TlVO3 (Pbcm), holes | r2SCAN with spin–orbit coupling | S (300 K, doping 1e+18 cm⁻³): 711 μV K⁻¹ | S (300 K, doping 1e+19 cm⁻³): 512 μV K⁻¹ | S (300 K, doping 1e+20 cm⁻³): 315 μV K⁻¹ | S (300 K, doping 1e+21 cm⁻³): 130 μV K⁻¹